| compound | case | method | remark | log₁₀ of the equilibrium fractional surface coverage of the undissociated molecule at 250 °C, reactions excluded |
|---|---|---|---|---|
| amorphous HfO₂ with 6.7 OH/nm² | butylphosphonic acid adsorbed, lateral cell area 1.19 nm², under 10 Pa of gas | transition-state theory on ωB97M-V//r2SCAN+rVV10 | not checked against measurements; one patch of a glass that a learned potential made | 0.0 |